First-principles data

HSE06 ΔSCF on r2SCAN geometries run on β-silicon nitride, vacancy–phosphorus defect pair (V(Si)–P(Si)), charge -3, atom: N with 2 Si at 1.61 to 1.62 Å, 1.9 Å from the defect (remark: such values missed their lab check) finished: core-level N 1s binding-energy shift (relative to the same site in the perfect crystal) = -4.06 eV, core-level N 1s binding-energy shift (relative to the mean over N's sites in the perfect crystal) = -3.96 eV
r2SCAN+rVV10 with PBEsol's Born charges and ε∞ run on Al/Ta co-substituted rutile TiO₂ (1 Al and 1 Ta per 8 f.u., each replacing one Ti), (001) film, biaxial strain η = -2%, minimum-energy configuration among those sampled, Cm space group, ideal rutile coordinates with a ≤ b, single domain, strain-clamped, at 0 K (remark: this method missed its lab check; the cell is polar, so this may be a frozen ferroelectric's response; undoped rutile TiO2 comes out much too soft) finished: mean static permittivity = 109, static permittivity normal to the film = 85.8, static permittivity along a = 121, static permittivity along b = 121, static permittivity along c = 85.8
r2SCAN+rVV10 run on Mn solute at the Cu(111)∥BLG coincidence-lattice interface, a single solute atom per 0.66 nm², 12:13 in-plane cell ratio, misoriented by 16.1°, graphene strained -1.5%/-1.5% (remark: the same calculation in r2SCAN missed its lab check; an idealized interface, with no sites tried inside the graphene) finished: Rice-Wang change in the work of separation per solute atom (negative if embrittling) (solute on the graphene fracture surface) = 3.18 eV, change in the work of separation per area (solute on the graphene fracture surface) = 0.77 J/m²
LAK on r2SCAN geometries run on In₂O₃ in the amorphous state, In atom (bonded to 5 O; to 6 O without the defect; 2.52 Å from the defect) at interstitial H (charge +1; as a hydroxyl; nearest metals In at 2.5 Å, In at 2.6 Å, In at 2.7 Å, In at 2.7 Å and In at 2.7 Å) (remark: such values missed their lab check, which had only other elements; a learned potential made the glass) finished: quadrupole coupling C_Q of ¹¹⁵In = 184 MHz
r2SCAN+rVV10 on rescaled rev-vdW-DF2 geometries run on one rhodium atom incorporated on the nickel sublattice of NiAl at 2.1 Å below the Al/Ni-terminated (110) face (remark: the same calculation in rev-vdW-DF2 missed its lab check on pure metals) finished: substitution energy (Rh taken from solid Rh, Ni returned to ferromagnetic solid Ni) = -0.71 eV, segregation energy (from the like site 4.2 Å deep, negative if this site is favored) = 0.00 eV
HISS run on m-hafnium oxide, hydrogen–nitrogen defect pair (Hᵢ–N(O)), O site, CN = 4 (Hf), d_avg = 2.20 Å, M = 1 μB (q = -1), 0 μB (q = -2), metastable at q = -1 (remark: one charge is never the lowest (negative U); the pair isn't bound at some charges; such values missed their lab check) finished: relaxation energy (charge -1, from the geometry of charge -2) = 1.87 eV, relaxation energy (charge -2, from the geometry of charge -1) = 2.15 eV
DFT (LDA) run on perovskite polymorph of SrTiO₃, film orientation: (111), biaxial strain: -0.5%, SG: P-1, axes: pseudocubic a ≤ b ≤ c, T: 0 K, single domain, constant strain (remark: the same calculation in r2SCAN+rVV10 missed its lab check; functionals disagree over twofold along one direction; functionals disagree on whether it's polar; omits the quantum motion that keeps real SrTiO3 non-polar) finished: lowest principal static permittivity = 312, middle principal static permittivity = 436, highest principal static permittivity = 510
r2SCAN+rVV10 run on bare Mo(110), reaction Ti(NMe2)4 → Ti(NMe2)3* + NMe2* (Ti(NMe2)4 = tetrakis(dimethylamido)titanium), 1.12 nm² cell (remark: this method missed its lab check on barriers) finished: activation barrier (from the adsorbed state) = 0.49 eV, transition-state energy (relative to the separated reactants) = -3.04 eV
harmonic transition-state theory on r2SCAN+rVV10//rev-vdW-DF2 run on reaction Ir(EtCp)* → Ir* + (EtCp)* on Si-terminated IrSi(011) (axes b < a < c) (remark: the same calculation in rev-vdW-DF2 missed its lab check on barriers; DFT didn't follow the whole path) finished: log10 of the forward rate constant in s⁻¹ (200 °C) = -20.9, log10 of the forward rate constant in s⁻¹ (300 °C) = -15.1, log10 of the forward rate constant in s⁻¹ (400 °C) = -11.0, log10 of the backward rate constant in s⁻¹ (300 °C, per site at unit coverages) = -0.4
r2SCAN+rVV10 run on α-AlF3(11-20), reaction Al* + F* + H(Me2amd)(g) → Al(Me2amd)* + HF(g) (Me2amd = N,N'-dimethylacetamidinate) at a top Al atom (originally bonded to 5 F), 1.39 nm² cell (remark: not checked against measurements) finished: reaction energy of the ligand's uptake = -0.91 eV
scalar-relativistic r2SCAN run on neutral Ar atom interacting with a neutral Xe atom in vacuum, most stable electronic state found, plus sign indicates excess positive charge on the Xe side finished: dipole moment (0.6 Å apart) = -1.41 D, dipole moment (0.7 Å apart) = 0.70 D, dipole moment (0.8 Å apart) = 0.38 D, dipole moment (0.9 Å apart) = -0.84 D, dipole moment (1 Å apart) = -1.11 D, dipole moment (1.1 Å apart) = -1.11 D
scalar-relativistic MP2 run on neutral Ru atom interacting with a neutral Tl atom in vacuum, lowest state found, referenced to the free atoms (remark: not checked against measurements; lacks spin-orbit coupling, which matters here; less sure, as one determinant describes the pair poorly) finished: interaction energy (1.5 Å apart) = 33.43 eV, interaction energy (1.6 Å apart) = 20.66 eV
scalar-relativistic PBE0 run on neutral As atom interacting with a neutral Cd atom in vacuum, spin-polarized (unrestricted), lowest state found (remark: unlike r2SCAN's) finished: net number of unpaired spins (0.35 Å apart) = 3
transition-state theory on r2SCAN+rVV10 run on single Mo adatom on W(110) with 0.25 ML In substituted into the top layer (remark: not checked against measurements; the added element's arrangement is assumed; the prefactor is assumed, and may be tenfold off) finished: rate per path of exchange with a surface atom (25 °C) = 1.1e-29 s⁻¹, rate per path of exchange with a surface atom (100 °C) = 3.1e-21 s⁻¹, rate per path of exchange with a surface atom (250 °C) = 1.3e-11 s⁻¹, rate per path of exchange with a surface atom (400 °C) = 2.9e-06 s⁻¹
RPBE//rev-vdW-DF2 run on scission of SiF₂I* into SiF₂* and I* on the (100) face of the δ phase of Ni₂Si terminated by Ni (axes b < a < c) (remark: not checked against measurements; a bond is so stretched that an adsorbate may be little more than its pieces) finished: reaction energy (each species adsorbed separately) = -0.15 eV
transition-state theory on r2SCAN+rVV10 run on a-Al₂O₃ with a surface OH coverage of 7.2 per nm², reaction C5HF6O2* + H2 → Hhfac + H* at a full inhibitor layer of hexafluoroacetylacetone (enol) (bound by Hhfac + OH* → C5HO2F6* + H2O; 2.7 per nm²), 1.11 nm² supercell, gas pressure 10 Pa (remark: this method missed its lab check on layers' densities and losses; one patch of a glass that a learned potential made; the slab has a lower form) finished: log10 of the reverse rate constant in s⁻¹ (250 °C) = 12.6, Arrhenius activation energy of desorption of the gaseous product (250 °C) = 0.57 eV, log10 of the prefactor of desorption of the gaseous product in s⁻¹ (250 °C) = 17.9, log10 of the rate constant of desorption of the gaseous product in s⁻¹ (250 °C) = 12.5, log10 of the reaction probability per collision (250 °C) = -20.2
ωB97M-V//ωB97X-D3(BJ) run on electron-impact dissociative attachment of CF₃CF₂CH₃ gas forming CH₃CF₂CF₂ and F⁻, parent molecule: 1,1,1,2,2-pentafluoropropane (remark: not checked against measurements) finished: thermochemical threshold energy at 0 K = 2.09 eV
rev-vdW-DF2 run on solid Al2(NEt2)2H4, molecular crystal, space group P21/c, 2 formula units per primitive cell finished: mean Al-N bond length = 1.969 Å, shortest intermolecular H-H contact = 2.18 Å, shortest intermolecular C-H contact = 2.94 Å, shortest intermolecular C-C contact = 3.97 Å, shortest intermolecular Al-C contact = 4.18 Å
DFT-r2SCAN run on Bi diffusion along the Σ5(310)[001] STGB in fcc Cu (remark: this method missed its lab check; may depend on the cell's width) finished: migration barrier of the Bi interstitial or interstitialcy (along [001]) = 1.24 eV, migration barrier of the Bi interstitial or interstitialcy (along [1-30]) = 1.42 eV
r2SCAN+rVV10 run on isolated Rh atom on suspended single-layer h-BN containing a V_B, strained 6% biaxially in tension, at the saddle point for penetration through the sheet finished: distance from the sheet's mid-plane = 0.00 Å, Bader charge of Rh = 0.85 e, Hirshfeld moment of Rh = 0.00 μB, net spin moment = 0 μB, shortest Rh-N distance = 1.87 Å, deformation energy of the sheet = 0.27 eV
DFT-r2SCAN run on B20 RhSi [P213] (remark: not checked against measurements) finished: product ρλ of resistivity and mean free path (constant mean free path) = 76.5 ×10⁻¹⁶ Ω m²
RPBE//r2SCAN+rVV10 run on α-cristobalite SiO₂(101) with 4.9 single Si-OH groups per nm², reaction O-SiH2(NEt2)* → O-SiH2(NHEt)* + CH2=CH2 (alkene elimination; following O-H* + SiH2(NEt2)2 → O-SiH2(NEt2)* + HNEt2; the grafted Si is bonded to one O of the surface), 1.63 nm² surface cell (remark: not checked against measurements) finished: reaction energy (to the separated products) = 0.31 eV, reaction energy (to the adsorbed products, before desorption) = 0.64 eV, desorption energy of the gaseous product = -0.34 eV
ωB97M-V//ωB97X-D3(BJ) run on gaseous TiEt, name: ethyltitanium (remark: not checked against measurements) finished: vertical ionization energy = 6.18 eV, adiabatic ionization energy (the cation is rearranged) = 5.86 eV, vertical electron affinity = 0.71 eV, adiabatic electron affinity = 0.76 eV, anion vertical detachment energy = 0.76 eV
DFT-HSE06 run on polar orthorhombic (space group No. 29) Hf₀.₅Zr₀.₅O₂ with Si on 3.12% of cation sites and uncompensated V_O on 3.12% of the O sublattice, σ = 0, single SQS configuration, Zr₁₆Hf₁₅SiO₆₂ (remark: not checked against measurements) finished: lattice constant a = 5.259 Å, lattice constant b = 5.028 Å, lattice constant c = 5.076 Å
PBEsol on rescaled r2SCAN geometries run on HfN (hafnium nitride) [#225], O at a vacancy trap on the Hf sublattice (remark: not checked against measurements; a site further from the vacancy may bind it more) finished: log10 of the vacancies per host atom needed to trap half of the O (100 °C) = -3.4, log10 of the vacancies per host atom needed to trap half of the O (400 °C) = -2.4, log10 of the vacancies per host atom needed to trap half of the O (800 °C) = -1.9
ωB97M-V//ωB97X-D3(BJ) run on the gas-phase dissociation CoMe(CO)⁻ → Co(CO)⁻ + CH3 (remark: not checked against measurements; the double hybrid and the other functionals disagree; spin-contaminated) finished: dissociation energy at 0 K = 3.23 eV
rev-vdW-DF2 run on AlH(CH3)F adsorbed on Al/Ir-terminated IrAl(110) (remark: a bond is so stretched that an adsorbate may be little more than its pieces) finished: Al-F bond length within the adsorbate = 1.83 Å
DFT-r2SCAN run on 4H-SiC [P63mc], Pd on Si's site, on the hexagonal site of Si, net spin 0 μB at charge +2 and 1 μB at charge +1 finished: mass-weighted displacement ΔQ between the charge states (+2/+1) = 0.69 amu^½ Å, largest displacement of an atom between the charge states (+2/+1) = 0.08 Å
r2SCAN-D4//ωB97X-D3(BJ) run on gaseous BiH2, name: bismuth dihydride (remark: not checked against measurements) finished: vertical ionization energy = 8.36 eV, vertical electron affinity = 1.18 eV, adiabatic electron affinity = 1.22 eV, anion vertical detachment energy = 1.20 eV
DFT-r2SCAN run on amorphous InGaZnO4 of low density (5.24 g/cm³), O atom (bonded to 1 In and 2 Ga; 3.58 Å from the defect) at interstitial H (charge +1; as a hydroxyl; nearest metals In at 2.6 Å, Zn at 2.6 Å, Ga at 2.7 Å, In at 2.8 Å and Zn at 2.8 Å) (remark: such values missed their lab check; a learned potential made the glass) finished: quadrupole coupling C_Q of ¹⁷O = 4.43 MHz, field-gradient asymmetry η = 0.17
DFT-r2SCAN run on amorphous mixed oxide of indium, gallium and zinc in the atomic proportions 1:3:2, O atom (bonded to 2 Ga and 1 Zn at 1.81 to 1.91 Å), defect-free quenched configuration #1 (remark: such values missed their lab check; a learned potential made the glass) finished: quadrupole coupling C_Q of ¹⁷O = 5.04 MHz, field-gradient asymmetry η = 0.25
r2SCAN+rVV10 run on polar o-ZrO₂ with 6.25% of the cations replaced by Ga and 1.56% of the O sites left vacant as compensation, (001) film, εxx = εyy = +1%, single SQS cell (Zr₃₀Ga₂O₆₃) (remark: not checked against measurements) finished: lattice constant a = 5.314 Å, lattice constant b = 5.101 Å, lattice constant c = 5.049 Å